Calculated properties

We ran DFT (PBEsol) on Ga5As4Sb in #8 (uniaxially strained by +1.5% along [010]) and found that its distance from Sb to its farthest first-shell neighbor is 2.628 Å and its mean transverse normal strain is -0.372 %.
When Ta2Nb2As4SbP3 in #8 ((010)-plane biaxial strain: -0.5%) is calculated with DFT (PBEsol), the distance from Sb to its farthest first-shell neighbor is 2.817 Å and the lattice strain perpendicular to the (010) planes is 0.297 %.
When BiSbSe3 in #62 (uniaxially strained by -1% along [010]) is calculated with PBE+D3(BJ), the distance from Sb to its farthest first-shell neighbor is 3.046 Å and the mean transverse normal strain is 0.298 %.
When Ag4Cu5Sn2Sb in Cm (-4.5% biaxial strain in the (001) plane) is calculated with DFT (PBEsol) (remark: doubtful), the distance from Sb to its farthest first-shell neighbor is 2.958 Å.
When AlInGa6Sb6As2 in #44 is calculated with r2SCAN meta-GGA, the distance from Sb to its farthest first-shell neighbor is 2.733 Å.
When BiSb in P2/c (-1% biaxial strain in the (001) plane) is calculated with DFT (PBEsol), the distance from Sb to its farthest first-shell neighbor is 3.511 Å and the lattice strain perpendicular to the (001) planes is 0.081 %.
We ran r2SCAN meta-GGA on In2Al2AsSb3 in Imm2 and found that its distance from Sb to its farthest first-shell neighbor is 3.040 Å.
When Au4In7Sb in #38 (uniaxially strained by -3% along [010]) is calculated with DFT (PBEsol), the distance from Sb to its farthest first-shell neighbor is 2.864 Å and the mean transverse normal strain is 1.079 %.
When SrZrZn4Sb4 in P2/m (-1.5% biaxial strain in the (001) plane) is calculated with DFT (PBEsol), the distance from Sb to its farthest first-shell neighbor is 3.173 Å.
When In2AlAs2Sb in #44 ((010)-plane biaxial strain: +1.2%) is calculated with DFT (PBEsol), the distance from Sb to its farthest first-shell neighbor is 2.792 Å and the lattice strain perpendicular to the (010) planes is -0.777 %.
When LaSbN2I2 in Pmm2 is calculated with PBE+D3(BJ), the distance from Sb to its farthest first-shell neighbor is 2.214 Å.
When In4GaAs3Sb2 in #8 ((010)-plane biaxial strain: -0.8%) is calculated with DFT (PBEsol), the distance from Sb to its farthest first-shell neighbor is 2.803 Å and the lattice strain perpendicular to the (010) planes is 0.581 %.
When Ga3PAsSb in #44 (uniaxially strained by -1.2% along [001]) is calculated with DFT (PBEsol), the distance from Sb to its farthest first-shell neighbor is 2.585 Å and the mean transverse normal strain is 0.378 %.
When In3Al3AsSb5 in #25 ((001)-plane biaxial strain: +2%) is calculated with r2SCAN meta-GGA, the distance from Sb to its farthest first-shell neighbor is 2.825 Å and the lattice strain perpendicular to the (001) planes is -2.076 %.
When FeSb2 in Pnnm (-1.5% biaxial strain in the (010) plane) is calculated with DFT (PBEsol), the distance from Sb to its farthest first-shell neighbor is 2.529 Å and the lattice strain perpendicular to the (010) planes is 0.600 %.
We ran PBE+D3(BJ) on antimony selenoiodide in #62 ((100)-plane biaxial strain: +1.2%) and found that its distance from Sb to its farthest first-shell neighbor is 3.160 Å and its lattice strain perpendicular to the (100) planes is -0.935 %.